When cubic Ga4La6Pt13 in Im-3m is calculated with r2SCAN, the DOS at the Fermi level (SOC included) is 0.29 per eV per atom.
We ran r2SCAN on triclinic Ni2Ti13 in P-1 and found that its ⟨q_Bader⟩(Ti) is 0.32 e and its ⟨q_Bader⟩(Ni) is -2.09 e.
We ran r2SCAN on tetragonal AlNi14Sb in P4/mmm and found that its DOS at the Fermi level (SOC included) is 1.13 per eV per atom.
When monoclinic As2Cs2O6Pu in C2/m is calculated with r²SCAN+rVV10, the density-of-states mass md* for holes is 5.1 m0, the effective density of states for holes at room temperature is 2.9e+20 per cm³ and the valence-band separation Ev1 − Ev2 within the VBM spin channel is 0.00 eV.
When ScGe2 in Cmcm is calculated with r2SCAN, the second-order elastic constant C44 is 66.0 GPa, the second-order elastic constant C55 is 86.5 GPa and the second-order elastic constant C66 is 61.3 GPa.
When trigonal BaBiO6Pu in P-31c is calculated with r²SCAN shifted to the HSE06 gap, the ordinary refractive index at 589 nm is 2.52 and the refractive index for 589 nm light polarised parallel to the c-axis is 2.12.
We ran r2SCAN on rhombohedral CrKSSe in R3m and found that its net magnetization is 0.75 Bohr magnetons per atom.
We ran r2SCAN on monoclinic KDy(SO4)2·H2O in P21/c and found that its formation enthalpy is -2.04 eV atom⁻¹.